Simulation summary

## SrCaCu(PO$_4$)$_2$ (space group P-1, No. 2)
r²SCAN+U results
avg. Bader charge (Sr): 1.71 e
avg. Bader charge (Ca): 1.63 e
avg. Bader charge (Cu): 1.28 e
avg. Bader charge (P): 3.86 e
avg. Bader charge (O): -1.54 e

## Cs3As (space group P63cm)
r²SCAN+rVV10 results
calculated bandgap: 0.39 eV

## Mn(N$_2$H$_5$)Cl$_3$·2H$_2$O (space group P2$_1$/c, No. 14)
HSE06 results
calculated minimum direct band gap: 5.58 eV

## NiIr$_2$O$_6$ (space group P4$_2$/mnm, No. 136)
r²SCAN+U results
V/N: 10.4 Å³ per atom

## Mg$_4$SnSi (space group R-3m, No. 166)
HSE06 results
calculated minimum direct band gap: 1.02 eV
calculated electronic band gap E$_g$ with SOC included: 0.12 eV
calculated minimum direct band gap with spin-orbit coupling: 0.88 eV

## bismuth phosphide (BiP) (space group C2/m, No. 12)
r²SCAN+rVV10 results
remark: metallic, and in good metals electrons carry most of the heat
B/G: 2.21
longitudinal speed of sound: 2.84 km s⁻¹
shear wave velocity: 1.51 km s⁻¹
average sound velocity: 1.69 km s⁻¹
Debye temperature (Θ$_D$): 165 K
minimum lattice contribution to the thermal conductivity: 0.35 W/m·K

## Fe$_4$CoNi$_7$ (space group P-1, No. 2)
r²SCAN with spin–orbit coupling results
magnetocrystalline anisotropy constant: 0.39 MJ/m³
E$_{MAE}$: 0.027 meV per magnetic atom
magnetic anisotropy field H$_K$: 0.60 T
magnetic hardness parameter: 0.43
theoretical maximum energy product: 496 kJ/m³
μ₀M_spin: 1.64 T

## Mg6ScLa (space group P4/mmm)
r2SCAN results
nearest-neighbour Mg–Mg distance: 3.09 Å
shortest Sc–Mg bond length: 3.09 Å
shortest La–Mg bond length: 3.25 Å